crystal & space group & functional & density of states within about 0.2 eV of the Fermi energy [states/eV per atom] \\
\hline
tetragonal Al$_4$Pt$_2$RhRu & No. 99 & SOGGA11 & 0.286 \\